formula & case & functional & remark & reaction energy with the separated reactants as the zero of energy [eV] \\
\hline
Si(111) with one H on each top Si atom & etch step (*Si)3SiF + F2(g) → (*Si)2SiF2 + *SiF (F2 breaking the Si-Si back bond), 1.15 nm² cell & rev-vdW-DF2//r2SCAN+rVV10 & not checked against measurements & -6.51 \\